First-principles data

At the PBE level, Sn$_{2}$NiAg$_{5}$ in Pm (-0.5% biaxial strain parallel to (100)) shows a calculated band gap of 0.0 eV. At the HSE06 level, TiZrCa$_{2}$O$_{4}$S$_{2}$ in I4mm shows a calculated minimum vertical band gap of 3.579 eV. According to PET-OMat-S (machine-learned potential), Fe$_{3}$Ge$_{2}$ in P-6m2 has a formation enthalpy of -0.1 eV/atom. According to rVV10, W$_{2}$SeTe$_{3}$ in P-6m2 (P3m1 chemical order, 0% hetero-pairs) (remark: doubtful: the gap is so narrow that the bands may be inverted) has an electron effective mass of 0.48 mₑ. According to PET-OMat-S (machine-learned potential), MgHgSeTe in P4/mmm (remark: without LO-TO splitting) has a highest optical phonon frequency at Γ of 171 cm⁻¹. According to r2SCAN, Nb$_{2}$MnMg$_{2}$O$_{8}$ in C2/c has a calculated lowest unoccupied minus highest occupied band energy on the Brillouin-zone sampling grid (can exceed the band gap, 0 if smaller than 0.1 eV) of 2.38 eV. At the PBEsol level, PtRhMo$_{2}$ in Pmm2 shows a first-shell Mo bond distance (max.) of 2.785 angstrom. At the HSEsol level, Zn$_{2}$PCl in P3m1 (-3.6% biaxial strain parallel to (0001)) shows a calculated band gap of 0.0 eV.